LAK gives AlCu₂Rh₂Ti₃ in Pmm2 (+2.4% biaxial (001) strain at constant perpendicular cell length) a calculated VBM–CBM gap of 0.0 eV.

TASK predicts that PbCsGeO₃F in P6̄m2 has a calculated VBM–CBM gap of 4.7 eV.